Calculated properties

formula  space group  system  functional  remark  result
ordered W₀.₅Mo₀.₅SeTe  -  2D sheet  PBEsol  doubtful  E_vac − EF 4.4 eV
ordered Sr₀.₅Ca₀.₅S  R3̄m  -  PBE  -  enthalpy of formation -2.3 eV/atom
AuTe₂I  Pmma  +1.5% shear strain between [010] and [100]  r²SCAN+rVV10  doubtful  mean density of states in a window of roughly ±0.2 eV centred on EF 0.101 states/eV per atom
CuH₂AsO₄  Pna2₁  -1.5% uniaxial strain along [010]  PBE  -  a-axis lattice constant 7.185 Å; lattice constant c 7.121 Å; volumetric mass density 3.291 g/cm3; average distance from each atom to its closest neighbor 1.377 Å; shortest O nearest-neighbour distance 1.004 Å; maximum first-shell O–neighbour separation r_max 1.714 Å